## gold silicide AuSi (Cmcm)
r2SCAN meta-GGA results
formation energy: 0.07 eV per atom

## Nd-Ni-Ga compound Nd2Ni2Ga (Immm)
r2SCAN meta-GGA results
formation energy: -0.46 eV per atom

## Se3TeZn4 (I-42m)
r2SCAN+rVV10 results
formation energy: -0.74 eV per atom

## YRuCu (Pnma)
r2SCAN meta-GGA results
formation energy: -0.08 eV per atom

## AgAsMoO6 (P212121)
r2SCAN meta-GGA results
formation energy: -1.47 eV per atom

## V-Al-Sn compound V6AlSn (Pm-3), NSP calculation
r2SCAN meta-GGA results
formation energy: -0.12 eV per atom

## As2Ge5Te8 (P-3m1)
r2SCAN+D4 results
formation energy: 0.00 eV per atom

## In2Mg2SSe4 (P-3m1)
HSEsol results
formation energy: -1.01 eV per atom

## Ti-Nb-Mo compound Ti2Nb8Mo (C2/m)
r2SCAN meta-GGA results
formation energy: -0.01 eV per atom

## Fe5Co3 (Im-3m)
r2SCAN meta-GGA results
formation energy: -0.18 eV per atom

## Ho5Pt2Bi (I4/mcm)
r2SCAN+rVV10 results
formation energy: -1.06 eV per atom

## MgTi4N2 (Cmcm)
r2SCAN meta-GGA results
formation energy: -1.02 eV per atom

## Ti-Co-Ga compound TiCoGa5 (P4/mmm)
r2SCAN meta-GGA results
formation energy: -0.32 eV per atom

## scandium sulfide Sc4S3 (Cmmm)
r2SCAN meta-GGA results
formation energy: -1.81 eV per atom

## barium cerium copper oxide Ba2CeCu4O8 (Cmmm)
r2SCAN+U results
formation energy: -1.98 eV per atom

## Sc-Pd-Ga compound Sc2Pd3Ga (P-3m1)
r2SCAN meta-GGA results
formation energy: -0.88 eV per atom